First-principles data

We ran GFN1-xTB (tight binding) on Si4Ge3C in P-43m (-0.5% uniaxial strain along [111]) and found that its density of states at the Fermi level is 0.104 states/eV per atom, its energy relative to the unstrained cell is 0.231 meV/atom and its uniaxial stress, positive in tension is -0.735 GPa. When Au2PbPAs in Amm2 (on the lattice of Au2PbPSb) is calculated with DFT-PBEsol, the theoretical band gap is 0.00 eV. When VCr2AlO6 in R3 (-2% biaxial strain in the (0001) plane) is calculated with DFT-PBE (remark: not the ground state), the lattice constant a is 4.885 Å, the lattice constant c is 13.81 Å, the density is 4.852 g/cm³, the mean distance to the nearest neighbour is 1.922 Å, the shortest distance from Cr to its first shell of neighbours is 1.950 Å and the longest distance from Cr to its first shell of neighbours is 2.035 Å. We ran DFT-PBE on Ag2In in Pmm2 (+2.4% biaxial strain in the (100) plane, other dimensions held) and found that its density of states within about 0.4 eV of the Fermi level is 0.312 states/eV per atom and its mean in-plane stress, positive in tension is 2.849 GPa. We ran PET-OMat-S (machine-learned potential) on CoTiSn in P63/mmc (remark: without LO-TO splitting) and found that its highest zone-center phonon is 293 cm⁻¹. We ran PET-OMat-S (machine-learned potential) on platinum dialuminide in Fm-3m (on the lattice of PtIn2) and found that its longitudinal speed of sound in a polycrystal is 3.245 km/s, its transverse speed of sound in a polycrystal is 2.142 km/s and its elastic Debye temperature is 247.1 K. When In3Ga in Cmmm (at 4 GPa) is calculated with PET-OMat-S (machine-learned potential), the lowest optical phonon at the zone centre (negative if imaginary) is 31.83 cm⁻¹. We ran SCAN on Mg5Co9P7 in P-6 (remark: doubtful: it includes the strain energy of another functional's geometry) and found that its formation energy is -0.54 eV per atom. When trirutile Cr2TeO6 (+1.5% biaxial strain in the (001) plane) is calculated with DFT-r2SCAN (remark: not the ground state), the magnetic moment is 0.67 μB per atom. When Mg2CdZnO4 in P4/mmm is calculated with PW91, the theoretical smallest direct gap is 2.022 eV. When NiCu2Al3 in P4/mmm is calculated with DFT-r2SCAN, the volume is 12.5 Å³ per atom. We ran DFT-r2SCAN on Ca2TiSnO6 in Pmm2 (remark: doubtful: it includes the strain energy of another functional's geometry) and found that its formation energy is -2.90 eV per atom. When delta′-niobium mononitride in P63/mmc is calculated with DFT-r2SCAN (remark: doubtful), the mean Fermi velocity is 4.581 10⁵ m/s. When KLaCrO3 in C2 (+1.6% biaxial strain in the (001) plane) is calculated with DFT-PBEsol, the volume is 14.8 Å³ per atom. We ran DFT-r2SCAN on BaAl2HfO6 in P4/mmm (at 5 GPa) and found that its change in volume is -2.267 %. We ran PET-OMAD-S+D3(BJ) (machine-learned potential) on ZrPtS4 in C2/m (-1.6% uniaxial strain along [001]) and found that its lowest optical phonon at the zone centre (negative if imaginary) is -97.72 cm⁻¹. We ran GFN1-xTB (tight binding) on PbSi5Ge6 in C2 and found that its bulk modulus is 70 GPa. When TiCoCuNi in P4mm (on the lattice of TiCoCuAl) is calculated with DFT-PBEsol (remark: doubtful), the mean Fermi velocity is 1.991 10⁵ m/s. We ran PBE+D3(BJ) on silicon(IV) sulfide in P21/c (+0.5% biaxial strain in the (100) plane) and found that its longest distance from S to its first shell of neighbours is 2.148 Å and its strain normal to the (100) plane is -0.209 %. We ran SCAN on GeSiO4 in Cmmm (+2.4% uniaxial strain along [001]) and found that its theoretical band gap is 3.46 eV. When cubic cesium lead tribromide in Pm-3m (at 2 GPa) is calculated with LDA (VWN), the theoretical band gap is 1.29 eV. We ran GLLB-SC on chalcopyrite magnesium silicon arsenide and found that its electron effective mass is 0.36 electron masses. We ran PBE+D3(BJ) on CdHgH2F2 in Cmmm and found that its formation energy is -0.67 eV per atom. When In6P3As2Sb in P-4m2 (-3.6% uniaxial strain along [110], other dimensions held) is calculated with DFT-PBEsol, the energy relative to the unstrained cell is 9.480 meV/atom and the uniaxial stress, positive in tension is -3.075 GPa.